Calculated properties

When monoclinic MnFe₃Te₄ [Cm] (temperature: 300 K) is calculated with r2SCAN, the third-order force as a percentage of the second-order force for classical thermal displacements is 23, the four-phonon percentage of the total scattering rate of heat-carrying phonons is 12 and the coherence contribution to lattice thermal conductivity in percent is 2.
When hexagonal Ca₃C₃Se [P6̄m2] (temperature: 300 K) is calculated with r2SCAN, the third-order force as a percentage of the second-order force for classical thermal displacements is 17, the four-phonon percentage of the total scattering rate of heat-carrying phonons is 15 and the coherence contribution to lattice thermal conductivity in percent is 15.
We ran r2SCAN on rhombohedral Lu₆IrO₁₂ [R3̄] (temperature: 600 K) and found that its third-order force as a percentage of the second-order force for classical thermal displacements is 20, its four-phonon percentage of the total scattering rate of heat-carrying phonons is 21 and its coherence contribution to lattice thermal conductivity in percent is 27.
We ran r2SCAN on rhombohedral CsBe₂(BO₃)F₂ [R32] (temperature: 300 K) and found that its third-order force as a percentage of the second-order force for classical thermal displacements is 14, its four-phonon percentage of the total scattering rate of heat-carrying phonons is 20 and its coherence contribution to lattice thermal conductivity in percent is 7.
When Sr2YbSbO6 [P21/c] (at 300 K) is calculated with r2SCAN, the third-order force as a percentage of the second-order force for classical thermal displacements is 14, the four-phonon percentage of the total scattering rate of heat-carrying phonons is 9 and the coherence contribution to lattice thermal conductivity in percent is 11.
We ran r2SCAN on monoclinic InIrO₄ [P2₁/c] (temperature: 600 K) and found that its third-order force as a percentage of the second-order force for classical thermal displacements is 19, its four-phonon percentage of the total scattering rate of heat-carrying phonons is 10 and its coherence contribution to lattice thermal conductivity in percent is 4.
When brownmillerite-type Sr₂Fe₂O₅ [Ima2] (temperature: 300 K) is calculated with r²SCAN+U, the third-order force as a percentage of the second-order force for classical thermal displacements is 17, the four-phonon percentage of the total scattering rate of heat-carrying phonons is 17 and the coherence contribution to lattice thermal conductivity in percent is 27.
When hexagonal Mg₃N₂ [P6₃/mmc] (temperature: 600 K) is calculated with r2SCAN, the third-order force as a percentage of the second-order force for classical thermal displacements is 22, the four-phonon percentage of the total scattering rate of heat-carrying phonons is 10 and the coherence contribution to lattice thermal conductivity in percent is 13.